Simulation summary

## In2Ga4AlSb7 in R3m
PET-MAD-S 1.6 (machine-learned potential) results
wavenumber of the lowest-lying optical phonon at the Brillouin zone centre (negative if imaginary): 22.48 1/cm

## Ir2P5O12 in C2/m
SevenNet-0 (machine-learned potential) results
wavenumber of the lowest-lying optical phonon at the Brillouin zone centre (negative if imaginary): -217.3 1/cm

## ScAu2O4 in I4_1/a
SevenNet-l3i5 (machine-learned potential) results
wavenumber of the lowest-lying optical phonon at the Brillouin zone centre (negative if imaginary): 93.17 1/cm

## VNiGa in P63/mmc
PBEsol results
wavenumber of the lowest-lying optical phonon at the Brillouin zone centre (negative if imaginary): 83.99 1/cm

## MoMn3Se4 in P-43m
MACE-MPA-0 (machine-learned potential) results
wavenumber of the lowest-lying optical phonon at the Brillouin zone centre (negative if imaginary): 30.86 1/cm

## Al7As4Sb3 in R3
SevenNet-l3i5 (machine-learned potential) results
wavenumber of the lowest-lying optical phonon at the Brillouin zone centre (negative if imaginary): 73.75 1/cm

## Eu2H3F in P-3m1
HSE06 results
wavenumber of the lowest-lying optical phonon at the Brillouin zone centre (negative if imaginary): 76.56 1/cm

## TaCo2 in Fd-3m, on the lattice of PuCo2
optPBE-vdW results
wavenumber of the lowest-lying optical phonon at the Brillouin zone centre (negative if imaginary): -76.69 1/cm

## Ga6InP6Sb in R3m
PET-OMat-S (machine-learned potential) results
wavenumber of the lowest-lying optical phonon at the Brillouin zone centre (negative if imaginary): 34.91 1/cm

## FePtNi in Amm2
SevenNet-l3i5 (machine-learned potential) results
remark: doubtful: it relaxed to a cell whose proportions differ from the given one's by over 8%
wavenumber of the lowest-lying optical phonon at the Brillouin zone centre (negative if imaginary): 61.02 1/cm

## Ti3Ru in Pm-3n
PET-MAD-S 1.6 (machine-learned potential) results
wavenumber of the lowest-lying optical phonon at the Brillouin zone centre (negative if imaginary): 125.7 1/cm

## Nb2VReS8 in Imm2
rVV10 results
wavenumber of the lowest-lying optical phonon at the Brillouin zone centre (negative if imaginary): 23.96 1/cm

## BaSrZr3O8 in Cm
PBEsol results
wavenumber of the lowest-lying optical phonon at the Brillouin zone centre (negative if imaginary): 98.62 1/cm
average ε_∞: 4.021
n_avg (long-wavelength limit, mean over directions): 2.005

## Pb3SnS2Se2 in Pmm2
PBEsol results
wavenumber of the lowest-lying optical phonon at the Brillouin zone centre (negative if imaginary): -92.01 1/cm

## Ca2Sc3S6 in C2/m
MACE-MPA-0 (machine-learned potential) results
wavenumber of the lowest-lying optical phonon at the Brillouin zone centre (negative if imaginary): 133.1 1/cm

## Ir5Pt3 in I-4m2
MACE-MPA-0 (machine-learned potential) results
wavenumber of the lowest-lying optical phonon at the Brillouin zone centre (negative if imaginary): 92.46 1/cm